Compound  System  Theory  Remark  Center-of-mass distance from the midplane of the sheet [Å]  Lateral distance of the center of mass from the defect center [Å]  Acute angle between the molecule's axis and the sheet's normal [degrees]  Bader charge of the molecule [e]  Minimum Cl(molecule)–C(membrane) separation [Å]  Minimum Cl(molecule)–H(membrane) separation [Å]
single Cl₂ molecule on a suspended graphene membrane with one hydrogen-passivated pore (ten atoms of two fused rings removed, 8 edge sites, one H per site)  physically adsorbed  r²SCAN+rVV10  the molecule can also react with the sheet  2.34  0.69  48  -0.20  2.75  2.54